According to r2SCAN ΔSCF on r2SCAN+rVV10 geometries, a surface Hf atom (bonded to 6 O, and to O of the adsorbate; 1.6 Å below the adsorbate-free surface's top heavy atom) beside the adsorbed product of the step O-H* + O-Ga(OH)2* → (O)2Ga(OH)* + H2O (earlier: GaMe3 binds at O-H and loses Me as CH4, then H2O replaces the grafted group's Me with OH, releasing CH4 (twice)) on surface-hydroxylated m-HfO2(-111) (2.3 OH_t and 2.3 OH_br per nm²) (coverage = 0.76/nm2) (remark: its lab check passed, but had no case like this; the product may have lower forms; less sure for a transition metal in a compound) has an EB(Hf 4f7/2) − EB(substrate Hf 4f7/2) of 0.28 eV, a ΔBE_initial(Hf 4f7/2) vs. substrate peak of 0.17 eV and a final-state relaxation term in BE(Hf 4f7/2) − BE(substrate Hf 4f7/2) of 0.11 eV.